DFT-r2SCAN run on trigonal TaSi₂ [#151], tungsten dopant on a silicon site, 1/18 substitution finished: substitution energy = 2.53 eV
DFT-HSE06 run on monoclinic NaTmS₂O₈ [#11] finished: net magnetization = 0.17 Bohr magnetons per atom
DFT-r2SCAN run on zircon LuVO₄, niobium dopant on a lutetium site, 1/6 substitution finished: a-axis lattice constant = 6.960 Å, c-axis lattice parameter = 6.188 Å, mean dopant–neighbour distance over the 8 closest atoms = 2.187 Å, ΔV_atom/V_atom = -2.002 %
DFT-HSE06 run on cubic W₃Ag [#221], neutral vacant tungsten site, supercell size: 32 atoms, chemical potential limit: W-rich (remark: doubtful: it includes the strain energy of another functional's geometry) finished: energy of formation = 2.48 eV
DFT-PBEsol run on rhombohedral AgIn₃Sn₂S₈ [#160], bromine dopant on a sulfur site (next to 1 Ag, 2 In and 1 Sn), 1/16 substitution finished: N(E) within ~0.4 eV of EF = 0.103 states/eV per atom
LDA+U run on tetragonal DyCuAs₂ [#129] (remark: doubtful) finished: N(E) within ~0.2 eV of EF = 0.245 states/eV per atom
r2SCAN+SOC run on orthorhombic Ti₃AuAl₂(0 1 0) surface [#65], slab thickness = 17.6 Å finished: E_vac − EF = 4.17 eV
HISS run on monoclinic CdSnZnO₃(0 1 0) surface [#11], slab thickness = 4.4 Å finished: electron affinity χ = 3.33 eV
PET-OMat-S+D3(BJ) (machine-learned potential) run on trigonal SnPtS₄ [#164], neutral hydrogen interstitial defect, relative to the pure elements, supercell of 36 atoms finished: energy of formation = 0.44 eV
DFT-PBEsol run on trigonal MoZnInF₆ [#149], neutral molybdenum self-interstitial, relative to the pure elements, supercell of 27 atoms finished: energy of formation = 5.31 eV
DFT-HSE06 run on hexagonal Mn₂Ge [#194], arsenic dopant on a germanium site, 25% As substitution finished: N(E) within ~0.4 eV of EF = 0.569 states/eV per atom, spin polarization near EF = -48.22 %, total magnetic moment per cell = 33.67 Bohr magnetons, largest local magnetic moment (spin contribution) = 4.272 Bohr magnetons
r2SCAN+rVV10 run on orthorhombic Pt₅In₂Ga [#55] finished: N(E) within ~0.4 eV of EF = 0.301 states/eV per atom